LDA run on HfPdTe₄ (space group No. 164), I_Te defect (next to 3 Pd), 1 in every 16 substituted (remark: doubtful: it includes the strain energy of another functional's geometry) finished: energy of substitution = -0.22 eV
r2SCAN run on LiP (space group No. 14), Sn_P defect (4-fold site), 1 in every 32 substituted finished: energy of substitution = 1.52 eV
PBEsol run on CuRh2O4 (space group Fd-3m), F substituting for O, 1 in 16 (remark: doubtful: the cells may be in different spin or electronic states, so their differences needn't come from the stated change) finished: energy of substitution = -0.28 eV
MACE-MPA-0+D3(BJ) (machine-learned potential) run on InAlBP₃ (space group No. 31), Sn_In defect, 1 in every 4 substituted finished: energy of substitution = 0.06 eV